- a-InGaZnO$_4$ at a low density of 4.75 g/cm³, Zn atom (with a share of the trapped electrons; neighbours O at 2.00, 2.00 and 2.40 Å; nearest metal In at 2.61 Å; 3.88 Å from the defect) at interstitial H (charge -1; as a hydroxyl; nearest metals Zn at 2.3 Å, Ga at 2.3 Å, In at 2.6 Å, In at 2.8 Å and In at 2.8 Å): HSE06 ΔSCF on r²SCAN geometries (remark: not checked against measurements; a learned potential made the glass; it may ionize in a larger cell; metals trap two of the electrons, and in HSE06 such forms are almost never as stable as charge +1; includes a lasting rearrangement of the glass; without the cell's charged background, about 0.2 eV higher per unit of positive charge) E$_B$(Zn 2p) − ⟨E$_B$(Zn 2p, defect-free film)⟩ -0.04 eV
- a-Al$_2$O$_3$-coated a-InGaZnO$_4$, Zn atom (bonded to 4 O at 1.93 to 2.09 Å; 2.1 Å from the defect's centre; 6.8 Å into the amorphous InGaZnO4 from the interface) at an O vacancy (charge +2; 6.4 Å into the amorphous InGaZnO4 from the interface) in a stack: r²SCAN ΔSCF on HSE06 geometries (remark: atoms' shifts narrowly missed their lab check; one small model of the interface; includes a wider rearrangement of the stack; atoms move off their sites; the defect has rebonded away from its first site) Zn 2p binding energy shift with respect to the same atom without the defect 0.83 eV
- OZn, copper–zinc complex (Cu$_\text{Zn}$–Zn$_\text{i}$), charge +1, atom: Zn with 4 O at 1.90 to 2.24 Å, 1 Cu at 2.27 Å and 2 Zn at 2.65 Å, part of the defect: HSE06 ΔSCF on r²SCAN geometries (remark: such values missed their lab check, which had only other elements) Zn 2p core-level shift (CLS) referenced to the ideal bulk crystal 1.22 eV
- amorphous InGaZnO_x (In/Ga/Zn molar ratio 1/1/2), nearest metal to an H on metal at an O vacancy holding two H (charge 0): LAK ΔSCF on r²SCAN geometries (remark: not checked against measurements; a learned potential made the glass; some sites include a lasting rearrangement of the glass) Zn 2p core-level binding energy shift relative to the Zn average in the defect-free film (maximum over 4 sites where the atom is Zn) 0.44 eV, dispersion (1 s.d.) of zinc 2p core-level shifts among the 4 such sites occupied by zinc 0.52 eV